## (0001)-oriented GdCo₃Ga₂ surface (P6/mmm)
r²SCAN results
surface energy: 1.77 J/m²

## (110)-oriented ZrPdAs surface (Pmmn)
r²SCAN results
surface energy: 1.41 J/m²

## Ba2U2O7 (Imma), (100) surface
r²SCAN results
remark: may be polar
surface energy: 1.04 J/m²

## (010)-oriented bismuth triazide surface (P-1)
r2SCAN+rVV10 results
surface energy: 0.22 J/m²

## (21-31)-oriented LaNi₃Cu₂ surface (P6/mmm), spin-unpolarized
PBEsol results
surface energy: 1.84 J/m²

## Ga4Sb3As (I-42m), (101) surface
r²SCAN results
surface energy: 0.72 J/m²

## HfZr2N2 (C2/m), (20-1) surface
r²SCAN results
surface energy: 1.70 J/m²

## (110)-oriented Li₂NiSi surface (F-43m), spin-unpolarized
r²SCAN results
surface energy: 1.08 J/m²

## (111)-oriented double perovskite Ba₂CaIrO₆ surface
r²SCAN results
surface energy: 1.16 J/m²

## (110)-oriented TiNi₆Zn surface (Cmmm)
r²SCAN results
surface energy: 2.02 J/m²

## (411)-oriented La₄Pb₃ surface (I-43d)
r²SCAN results
surface energy: 0.94 J/m²

## (103)-oriented Ti₂V₂Ru surface (I4/mmm)
r²SCAN results
surface energy: 2.51 J/m²

## (20-1)-oriented Ag₄In₃Al(SeO₄)₈ surface (C2/m)
r²SCAN results
remark: may be polar
surface energy: 0.75 J/m²

## (0001)-oriented Ge₃As₂Te₆ surface (R-3m)
r2SCAN+D4 results
surface energy: 0.14 J/m²

## (010)-oriented Ga₁₁TiSe₃₀ surface (P1)
r2SCAN+rVV10 results
surface energy: 0.15 J/m²

## (210)-oriented Y₂CdGe₂ surface (P4/mbm)
r²SCAN results
surface energy: 1.16 J/m²

## (10-2)-oriented CaNbO₄ surface (P2₁/c)
r²SCAN results
surface energy: 0.73 J/m²

## (001)-oriented NdZrSb surface (I4/mmm)
r²SCAN results
surface energy: 0.75 J/m²

## (20-1)-oriented MnAsS₃ surface (C2/m)
r2SCAN+rVV10 results
remark: perhaps lowered by a distortion
surface energy: 0.44 J/m²

## (010)-oriented Ti₃VMo surface (C2/m)
r²SCAN results
surface energy: 2.15 J/m²

## (110)-oriented Ni₇MnTa₁₆O₄₈ surface (C2/m)
r2SCAN+U results
remark: may be polar
surface energy: 1.68 J/m²

## (001)-oriented Zr₃AsTe₃ surface (P2₁/m)
PBEsol results
surface energy: 0.32 J/m²

## Sc2ZrN (Immm), (105) surface
r²SCAN results
surface energy: 1.48 J/m²

## (11-23)-oriented ZrTc₂ surface (P6₃/mmc)
r²SCAN results
surface energy: 2.74 J/m²

## (001)-oriented Ti₅N₄ surface (I4/m)
r²SCAN results
surface energy: 1.57 J/m²

## (100)-oriented ordered InAs₀.₈₇₅P₀.₁₂₅ surface (F-43m)
r2SCAN+rVV10 results
surface energy: 0.89 J/m²

## (21-30)-oriented hexagonal tungsten carbide surface (P-6m2)
PBEsol results
surface energy: 4.23 J/m²
lab value: WC (P-6m2): mean surface energy = 2.8 J/m²

## (100)-oriented TbAg₈Al₄ surface (I4/mmm)
r²SCAN results
surface energy: 1.15 J/m²

## (0001)-oriented FeGaTeO₆ surface (P-31c)
r²SCAN results
surface energy: 0.94 J/m²

## MgNiIn (Fddd), (101) surface, no spin
r²SCAN results
surface energy: 1.13 J/m²

## (01-15)-oriented CuAu₄ surface (R-3m)
r²SCAN results
surface energy: 0.95 J/m²
lab value: Cu0.2Au0.8 (alloy): mean surface energy = 1.14 J/m² (1123 K)

## Zr2ZnAl3 (R-3m), (02-21) surface
r²SCAN results
surface energy: 1.85 J/m²